Computed values

Compound  Case  Theory  Remark  Result
free-standing (1̄01) slab of monoclinic (P21/c) HfO₂ with 8 cation layers  biaxial strain ε = -3%, bare surfaces  r2SCAN+rVV10  not checked against measurements  vertical distance from cation layer 1 to cation layer 2, counted from the surface and averaged over the upper and lower faces 1.913 Å; vertical distance from cation layer 2 to cation layer 3, counted from the surface and averaged over the upper and lower faces 2.076 Å; vertical distance from cation layer 3 to cation layer 4, counted from the surface and averaged over the upper and lower faces 2.077 Å; vertical distance from cation layer 4 to cation layer 5, counted from the surface and averaged over the upper and lower faces 2.042 Å
unsupported (010) nanosheet comprising 5 cationic layers of orthorhombic Pca21-Hf₀.₅Zr₀.₅O₂  adsorbate-free, polar along c, Hf and Zr ordered in alternate layers  r2SCAN+rVV10  not checked against measurements  out-of-plane distance between metal-ion layers 1 and 2, numbered from the termination with the higher vacuum level 2.686 Å; out-of-plane distance between metal-ion layers 2 and 3, numbered from the termination with the higher vacuum level 2.305 Å; out-of-plane distance between metal-ion layers 3 and 4, numbered from the termination with the higher vacuum level 2.707 Å; out-of-plane distance between metal-ion layers 4 and 5, numbered from the termination with the higher vacuum level 2.262 Å
free-standing (001) slab of monoclinic (P21/c) ZrO₂ with 4 cation layers  2 O removed per 27 Å² of each surface, with 2 F added in place of each  r2SCAN+rVV10  not checked against measurements  vertical distance from cation layer 1 to cation layer 2, counted from the surface and averaged over the upper and lower faces 2.609 Å; vertical distance from cation layer 2 to cation layer 3, counted from the surface and averaged over the upper and lower faces 2.572 Å
(001)-oriented freestanding β-Ga₂O₃ (C2/m) film 5 cation layers thick  indexed with a = 12.2 Å, b = 3.0 Å, c = 5.8 Å, no adsorbates  r2SCAN+rVV10  not checked against measurements  out-of-plane distance between metal-ion layers 1 and 2, numbered from the termination with the higher vacuum level 2.945 Å; out-of-plane distance between metal-ion layers 2 and 3, numbered from the termination with the higher vacuum level 2.677 Å; out-of-plane distance between metal-ion layers 3 and 4, numbered from the termination with the higher vacuum level 2.888 Å; out-of-plane distance between metal-ion layers 4 and 5, numbered from the termination with the higher vacuum level 2.996 Å
a free-standing (10-10) film of 12 cation layers cut from α (corundum, R-3c) Al2O3  indexed on a 4.8 × 4.8 × 13.0 Å cell, with 3 NH3 taken up on each face per 62 Å² cell  r2SCAN+rVV10  not checked against measurements  vertical distance from cation layer 1 to cation layer 2, counted from the surface and averaged over the upper and lower faces 1.365 Å; vertical distance from cation layer 2 to cation layer 3, counted from the surface and averaged over the upper and lower faces 1.409 Å; vertical distance from cation layer 3 to cation layer 4, counted from the surface and averaged over the upper and lower faces 1.361 Å; vertical distance from cation layer 4 to cation layer 5, counted from the surface and averaged over the upper and lower faces 1.375 Å; vertical distance from cation layer 5 to cation layer 6, counted from the surface and averaged over the upper and lower faces 1.369 Å; vertical distance from cation layer 6 to cation layer 7, counted from the surface and averaged over the upper and lower faces 1.375 Å
free-standing wz-ZnO(0001) (bulk space group P6_3mc, thickness of 6 cation layers)  bare, faces named by its polarization as cut  r2SCAN+rVV10  not checked against measurements; the film left that phase as it relaxed, and what it became depends on the search  d_1,2 (cation layers numbered from the P+ surface) 2.365 Å; d_2,3 (cation layers numbered from the P+ surface) 2.417 Å; d_3,4 (cation layers numbered from the P+ surface) 2.399 Å; d_4,5 (cation layers numbered from the P+ surface) 2.417 Å; d_5,6 (cation layers numbered from the P+ surface) 2.365 Å